Computed values

With r2SCAN-D4//ωB97X-D3(BJ), we obtain for the gas-phase dissociative ionization e⁻ + 1-C4H8 → C2H5⁺ + C2H3 + 2 e⁻ (parent molecule: 1-butene) a thermochemical threshold at 0 K of 12.14 eV.
Calculations on SiH₃⁻ formation through loss of neutral OH in DEA to gaseous SiH₃(OH) with r2SCAN-D4//ωB97X-D3(BJ) (remark: not checked against measurements) yield a thermochemical threshold at 0 K of 3.71 eV.
With ωB97M-V//ωB97X-D3(BJ), we obtain for the gas-phase dissociative electron attachment e⁻ + PCl2(NEt2) → PCl2 + NEt2⁻ (remark: not checked against measurements) a thermochemical threshold at 0 K of 2.46 eV.
With PBE0-D3(BJ)//ωB97X-D3(BJ), we obtain for ion-pair production in the gas phase (e + GeH₂FCl → GeH₂F⁺ + Cl⁻ + e) (remark: not checked against measurements) a thermochemical threshold at 0 K of 8.93 eV.
Calculations on the gas-phase EI fragmentation pathway Sc(NH₂)₂ + e⁻ → [Sc(NH₂)]⁺ + NH₂ + 2e⁻ with PBE0-D3(BJ)//ωB97X-D3(BJ) (remark: not checked against measurements) yield a thermochemical threshold at 0 K of 9.88 eV.
Calculations on the gas-phase dissociative ionization e⁻ + In(allyl)Me → InMe + allyl⁺ + 2 e⁻ with ωB97M-V//ωB97X-D3(BJ) (remark: not checked against measurements) yield a thermochemical threshold at 0 K of 8.53 eV.
With PBE0-D3(BJ)//ωB97X-D3(BJ), we obtain for the gas-phase EI fragmentation pathway ZrCl₃(NH₂) + e⁻ → [ZrCl₃]⁺ + NH₂ + 2e⁻ (remark: not checked against measurements) a thermochemical threshold at 0 K of 11.97 eV.
Calculations on the gas-phase dissociative ionization e⁻ + Ni(CO)(CNMe) → Ni(CO)⁺ + CNMe + 2 e⁻ (CNMe: methyl isocyanide) with PBE0-D3(BJ)//ωB97X-D3(BJ) (remark: not checked against measurements) yield a thermochemical threshold at 0 K of 9.44 eV.
Calculations on the gas-phase dissociative ionization e⁻ + BCl3(OMe2) → BCl3 + Me2O⁺ + 2 e⁻ with CCSD(T)//ωB97X-D3(BJ) (remark: not checked against measurements) yield a thermochemical threshold at 0 K of 10.50 eV.
With ωB97M-V//ωB97X-D3(BJ), we obtain for the gas-phase dissociative ionization e⁻ + BHMe2 → BHMe + CH3⁺ + 2 e⁻ (remark: not checked against measurements) a thermochemical threshold at 0 K of 14.26 eV.
With r2SCAN-D4//ωB97X-D3(BJ), we obtain for e + CF₃CH=CF₂ → CF₃CCF₂ + H+ + 2e (dissociative ionization, gas phase) (parent molecule: 1,1,3,3,3-pentafluoropropene) a thermochemical threshold at 0 K of 18.43 eV.
Calculations on the gas-phase dissociative ionization e⁻ + BCl2(NMe2) → BCl(NMe2) + Cl⁺ + 2 e⁻ with r2SCAN-D4//ωB97X-D3(BJ) (remark: not checked against measurements) yield a thermochemical threshold at 0 K of 18.02 eV.